Simulation summary

r2SCAN+rVV10 run on bare (111)-oriented rhodium surface, Cl atom (bonded to W, and to Rh of the surface) of intact adsorbed WOCl4, surface coverage 1.01 nm⁻² (remark: partly dissociated, with a bond stretched by over 18%; at best metastable, as a reacted form is lower) finished: internuclear distance of the chlorine-tungsten bond = 2.35 Å, r(Cl_ads–Rh_surf) = 2.39 Å, height along the surface normal, measured from the adsorbate-free slab's topmost heavy atom = 2.5 Å